Computed values

HfTiSi4 (F222) by r²SCAN → mean density of states in a window of roughly ±0.2 eV centred on EF 0.324 states/eV per atom
1T-PdSe2 (P-3m1), +2% uniaxial strain along [1-100], other dimensions held by r²SCAN → mean density of states in a window of roughly ±0.2 eV centred on EF 0.377 states/eV per atom, mean carrier speed at the Fermi energy 4.840 10⁵ m/s, E_strained − E_unstrained 3.529 meV atom⁻¹, uniaxial stress (+ tensile, − compressive) 2.751 GPa
AlGePt5 (P4/mmm), lattice parameters set to Pt5InGe values by LDA → mean density of states in a window of roughly ±0.2 eV centred on EF 0.481 states/eV per atom
AuCu2Li (I-4m2), lattice parameters set to AuCu2Mg values by r2SCAN+SOC → mean density of states in a window of roughly ±0.2 eV centred on EF 0.276 states/eV per atom, mean carrier speed at the Fermi energy 9.466 10⁵ m/s
Ir, strained +3% in shear between [110] and [001] by r2SCAN-L → mean density of states in a window of roughly ±0.2 eV centred on EF 0.990 states/eV per atom, mean carrier speed at the Fermi energy 7.376 10⁵ m/s, E_strained − E_unstrained 10.23 meV atom⁻¹, τ 7.558 GPa
InNZr2 MAX phase, uniaxially strained by +0.5% along [0001] by HISS → mean density of states in a window of roughly ±0.2 eV centred on EF 0.342 states/eV per atom, E_strained − E_unstrained 0.372 meV atom⁻¹, uniaxial stress (+ tensile, − compressive) 0.960 GPa
BiP (R-3m), at a pressure of 0.5 GPa by BEEF-vdW → mean density of states in a window of roughly ±0.2 eV centred on EF 0.092 states/eV per atom
BaAgAl6 (P4/mmm) by HSE06 → mean density of states in a window of roughly ±0.2 eV centred on EF 0.223 states/eV per atom
AlCLu (Cmcm) by r²SCAN → mean density of states in a window of roughly ±0.2 eV centred on EF 0.109 states/eV per atom
Co2FeNiPt4 (P2/m) by PBEsol → mean density of states in a window of roughly ±0.2 eV centred on EF 1.146 states/eV per atom, spin polarization near the Fermi level -56.71 %, largest on-site spin moment 2.864 μB
As3PbPd4Sr2 (P-4m2), -1.5% (110) biaxial strain by r²SCAN → mean density of states in a window of roughly ±0.2 eV centred on EF 0.524 states/eV per atom, ⟨σ∥⟩ (tension positive) -1.667 GPa
CCuN2 (R-3m) by vdW-DF3-opt1 → mean density of states in a window of roughly ±0.2 eV centred on EF 0.493 states/eV per atom, mean carrier speed at the Fermi energy 3.857 10⁵ m/s